First-principles data

| Crystal | System | Theory | Remark | Result |
|---|---|---|---|---|
| (-111)-oriented monoclinic HfO₂ after surface hydroxylation (2.3 × 10¹⁴ terminal and 2.3 × 10¹⁴ bridging OH groups/cm²) | C atom (in C11H13Hf; bonded to 3 H and Hf) of the adsorbed product of the step O-H* + HfCp2Me2 → O-Hf(C5H5)2Me* + CH4, areal coverage of 0.76 per square nanometer | PBEsol ΔSCF on r²SCAN+rVV10 geometries | its lab check passed, but had no case like this; the product may have lower forms | BE(C 1s) relative to E_vac of the surface prior to adsorption (single-line experimental calibration) 288.19 eV |
| Zn at the Σ9 (114)[1-10] symmetric tilt grain boundary in bcc Mo | substituting for Mo, 4.75 solute atoms per nm² | r²SCAN + Landauer transport | this method missed its lab check on pure metals' clean boundaries; may not be converged | impurity-induced excess boundary resistance (resistance × area) 0.099 fΩ m²; area-specific resistance 0.990 fΩ m²; mean reflection coefficient for electrons 54.9 %; ballistic Landauer conductance per unit area 0.5547 ×10¹⁵ S/m² |